Calculated properties

AM05 predicts that a neutral S interstitial in Ba3OS2 [P-3m1] (24-atom cell, from the pure elements) has a formation enthalpy of 0.22 eV.

DFT (r2SCAN) gives a neutral Ge vacancy in a sheet of Ge6SnSe8 (30-atom cell, from the pure elements) (remark: doubtful: it includes the strain energy of another functional's geometry) a formation enthalpy of 0.49 eV.

hybrid DFT (HSE06) predicts that neutral V_Al (site 1 of 4) in monoclinic BaAl4Se7 [Pc, #7] (24-atom supercell, referenced to the pure elements) has a formation enthalpy of 4.05 eV.

optB86b-vdW gives neutral Sr_i in orthorhombic SrSnS3 [Cmcm, #63] (30-atom supercell, referenced to the pure elements) (remark: doubtful: it includes the strain energy of another functional's geometry) a formation enthalpy of -0.40 eV.

DFT (LDA) predicts that neutral V_P (next to 2 Nb and 4 Ta) in monoclinic Ta3Nb3AsP5 [Cm, #8] (36-atom supercell, referenced to the pure elements) (remark: doubtful: it includes the strain energy of another functional's geometry) has a formation enthalpy of 4.88 eV.

BEEF-vdW gives a neutral H interstitial in In3Te [R-3m] (28-atom cell, from the pure elements) (remark: doubtful: it includes the strain energy of another functional's geometry) a formation enthalpy of 1.10 eV.

DFT-PBEsol predicts that neutral Sn_Ge (site 2 of 5) in orthorhombic SnSi4Ge5 [Imm2, #44] (30-atom supercell, referenced to the pure elements) has a formation enthalpy of 0.29 eV.

TM predicts that neutral V_Sn (8-fold site) in monoclinic CsRb3Cd2Sn2 [Pm, #6] (32-atom supercell, referenced to the pure elements) (remark: doubtful: it includes the strain energy of another functional's geometry) has a formation enthalpy of 1.73 eV.

DFT-PBEsol gives neutral V_Co in rhombohedral CoAgCu3 [R3m, #160] (35-atom supercell, referenced to the pure elements) a formation enthalpy of 1.60 eV.

PET-OMat-S (machine-learned potential) gives neutral Ca_Zr in monoclinic CaY2ZrAs4 [P2/m, #10] (32-atom supercell, referenced to the pure elements) a formation enthalpy of 0.80 eV.

hybrid DFT (HSE06) predicts that neutral Ca_i in tetragonal Ca2Zn7Al [P-4m2, #115] (30-atom supercell, referenced to the pure elements) (remark: doubtful: it includes the strain energy of another functional's geometry) has a formation enthalpy of 2.26 eV.

hybrid DFT (HSE06) predicts that a neutral Si-on-Ni antisite in TaNiSi [Pnma] (24-atom cell, from the pure elements) (remark: doubtful: it includes the strain energy of another functional's geometry) has a formation enthalpy of 1.01 eV.

PET-MAD-S 1.6 (machine-learned potential) predicts that a neutral N vacancy (next to 1 Ga and 3 In) in In2Ga2N3As [R3m] (32-atom cell, from the pure elements) has a formation enthalpy of 1.78 eV.

hybrid DFT (HSE06) gives neutral V_Cd (site 3 of 4) in orthorhombic Cd7ZnS8 [Imm2, #44] (32-atom supercell, referenced to the pure elements) (remark: doubtful: it includes the strain energy of another functional's geometry) a formation enthalpy of 3.79 eV.

PET-MAD-S 1.6 (machine-learned potential) gives neutral V_In (9-fold site) in monoclinic In5Ga2Sn4 [C2/m, #12] (33-atom supercell, referenced to the pure elements) a formation enthalpy of 0.30 eV.

DFT-PBEsol predicts that neutral V_Ba in tetragonal Ba2Ag4SnGe3 [P-4m2, #115] (30-atom supercell, referenced to the pure elements) has a formation enthalpy of 3.81 eV.

OFR2 gives neutral S_C in hexagonal MgSc4C2S [P-6m2, #187] (32-atom supercell, referenced to the pure elements) (remark: doubtful: it includes the strain energy of another functional's geometry) a formation enthalpy of -2.18 eV.

DFT (r2SCAN) gives a neutral Pd interstitial in SrPd4Si2 [P42/mnm] (28-atom cell, from the pure elements) a formation enthalpy of 2.32 eV.

DFT (r2SCAN) predicts that a neutral Sb-on-Mn antisite in Mn2Ni9Sb [P4/mmm] (48-atom cell, from the pure elements) (remark: doubtful: it includes the strain energy of another functional's geometry) has a formation enthalpy of 0.73 eV.

DFT-PBEsol gives neutral V_Mo (site 2 of 4) in triclinic TaWMo4P6 [P1, #1] (36-atom supercell, referenced to the pure elements) a formation enthalpy of 2.25 eV.

DFT (r2SCAN) gives neutral Pt_Zn in tetragonal Fe2Pt9Zn [P4/mmm, #123] (48-atom supercell, referenced to the pure elements) a formation enthalpy of 1.60 eV.

hybrid DFT (HSE06) gives a neutral C interstitial in Mg3Y3CuZnGa [P3] (27-atom cell, from the pure elements) (remark: doubtful: it includes the strain energy of another functional's geometry) a formation enthalpy of 0.57 eV.

r2SCAN+D3(BJ) gives neutral Mg_W in tetragonal MgWPd6 [P4/mmm, #123] (32-atom supercell, referenced to the pure elements) (remark: doubtful: it includes the strain energy of another functional's geometry) a formation enthalpy of -2.20 eV.

HSE06+D3(BJ) predicts that neutral Cl_Br (site 1 of 2) in triclinic SbBrCl3 [P1, #1] (30-atom supercell, referenced to the pure elements) (remark: doubtful: it includes the strain energy of another functional's geometry) has a formation enthalpy of -0.15 eV.